Computed values

Ge-Sn bond oxidation in an aqueous medium with HO₂⁻ as the oxidant (GeSn represented by a GeF₃-SnH₃ cluster), stepwise oxidation mechanism, 3 additional explicit waters, etchant concentration 1 mol/L | ωB97M-V/SMD//B3LYP-D4 (remark: this method missed its lab check; probably too high, as this functional overestimates saddles with a long O-O bond) | electronic energy of the fifth transition state relative to the separated reactants (Ge-O forms, O-O breaks and H transfer): -31.6 kJ/mol
the aqueous cleavage of the Si-P bond of SiF3-PH2 (a cluster model of phosphorus-doped silicon) by water, 3 further explicit waters, in pure water, associative path | ωB97M-V/SMD//B3LYP-D4 (remark: this method missed its lab check) | electronic energy of the fifth transition state relative to the separated reactants (Si-P breaks and H transfer): -70.7 kJ/mol | electronic energy of the exit-channel complex relative to the separated-reactant asymptote: -106.6 kJ mol⁻¹